First-principles data

formula & system & theory & remark & electronic reaction energy [eV] & reaction free energy with each gas at 1 bar (200 °C) [eV] & reaction free energy with each gas at 1 bar (300 °C) [eV] & reaction free energy with each gas at 1 bar (400 °C) [eV] \\
\hline
reaction Rh(CH2CHCH2)3(g) + 9/4 chd(g) → Rh(s) + 15/4 C6H6(g) + 21/4 H2(g) & chd: 1,3-cyclohexadiene & optB88-vdW//rev-vdW-DF2 & this method missed its lab check, putting depositions too far uphill & -1.45 & -5.63 & -6.29 & -6.97 \\
reaction Cu(acac)2(g) + 2/3 CH3CH(CH3)OH(g) → Cu(s) + 2 CH3C(CH3)O(g) + 2 CH2CO(g) + C2H2(g) + 2/3 H2O(g) & acac: acetylacetonate & RPBE//rev-vdW-DF2 & this method missed its lab check, putting depositions too far uphill & 3.66 & -0.08 & -0.77 & -1.45 \\
reaction Ru(C6H6)(chd)(g) + 31/3 O3(g) → Ru(s) + 12 CO2(g) + 7 H2O(g) & chd: 1,3-cyclohexadiene & optB88-vdW//rev-vdW-DF2 & this method missed its lab check, putting depositions too far uphill & -79.30 & -84.01 & -85.10 & -86.16 \\
the reaction Ni(CH2CHCH2)2(g) + 3 N2H4(g) → Ni(s) + 6 HCN(g) + 8 H2(g) & - & r2SCAN+rVV10//rev-vdW-DF2 & this method missed its lab check, putting depositions too far uphill & 7.30 & -1.21 & -2.56 & -3.93 \\
the reaction 2 MoCl4(g) + 8/3 (CH3)2NNH2(g) → Mo2N(s) + 8/3 CH3NCH2(g) + 5/6 N2(g) + 8 HCl(g) & - & rev-vdW-DF2 & this method missed its lab check, putting depositions too far uphill & 1.28 & -4.12 & -5.03 & -5.95 \\
reaction Pt(CH3)3Cp(g) + 2 HCHO(g) → Pt(s) + 4 C2H2(g) + 2 CO(g) + 5 H2(g) & - & r2SCAN+rVV10//rev-vdW-DF2 & this method missed its lab check, putting depositions too far uphill & 10.29 & 3.87 & 2.79 & 1.69 \\
reaction Hf(N(CH3)2)4(g) + 1/2 Si2H6(g) → HfSi(s) + 4 CH3NCH2(g) + 7/2 H2(g) & - & r2SCAN+rVV10//rev-vdW-DF2 & this method missed its lab check, putting depositions too far uphill & 5.34 & 0.86 & 0.07 & -0.72 \\
the reaction Ni(CO)4(g) + 2 Al(CH3)2Cl(g) → NiAl(s) + Al(CH3)Cl2(g) + 4 CO(g) + 3 CH3(g) & - & r2SCAN+rVV10//rev-vdW-DF2 & this method missed its lab check, putting depositions too far uphill & 6.67 & 3.07 & 2.41 & 1.76 \\
reaction Co(CH2CHCH2)(CO)3(g) + 2 SiH3N(CH3)2(g) → CoSi2(s) + CH3CHCH2(g) + 2 CH3NCH2(g) + 3 CO(g) + 7/2 H2(g) & - & rev-vdW-DF2 & this method missed its lab check, putting depositions too far uphill & 3.21 & -1.40 & -2.25 & -3.09 \\
reaction Ti(CH3)2Cp2(g) + 2/3 Si3H8(g) → TiSi2(s) + 4 CH3CCH(g) + 8/3 H2(g) & - & optB88-vdW//rev-vdW-DF2 & this method missed its lab check, putting depositions too far uphill & 5.98 & 2.06 & 1.32 & 0.58 \\
reaction Sc(Me-amd)Cp2(g) + 4 [Al(CH3)2Cl]2(g) → Al3Sc(s) + AlCp(g) + 4 Al(CH3)Cl2(g) + 19/2 C2H4(g) + 2 HCN(g) + 5 H2(g) & Me-amd: N,N'-dimethylacetamidinate & rev-vdW-DF2 & this method missed its lab check, putting depositions too far uphill & 19.00 & 6.74 & 4.50 & 2.30 \\
reaction W(CO)6(g) + chd(g) → W(s) + C6H6(g) + 1/2 CHCCHCHCCH(g) + 3 CO2(g) & chd: 1,3-cyclohexadiene & r2SCAN+rVV10//rev-vdW-DF2 & this method missed its lab check, putting depositions too far uphill & -0.19 & -1.61 & -1.89 & -2.18 \\
reaction CoCp2(g) + 5 HCHO(g) → Co(s) + 5 C2H2(g) + 5 CO(g) + 5 H2(g) & - & optB88-vdW//rev-vdW-DF2 & this method missed its lab check, putting depositions too far uphill & 11.65 & 4.19 & 2.89 & 1.59 \\
reaction 7 Al(CH3CH(CH2)CH3)3(g) + 2 Ni(CH2CHCH2)2(g) → Ni2Al3(s) + 4 Al(CH3CH(CH2)CH3)2(CH2CHCH2)(g) + 13 CH3C(CH2)CH3(g) + 13/2 H2(g) & - & optB88-vdW//rev-vdW-DF2 & this method missed its lab check, putting depositions too far uphill & 4.64 & -7.31 & -9.43 & -11.56 \\
reaction MoO2(acac)2(g) + 11/3 O3(g) → Mo(s) + 10 CO(g) + 7 H2O(g) & acac: acetylacetonate & optB88-vdW//rev-vdW-DF2 & this method missed its lab check, putting depositions too far uphill & -14.55 & -24.32 & -26.23 & -28.11 \\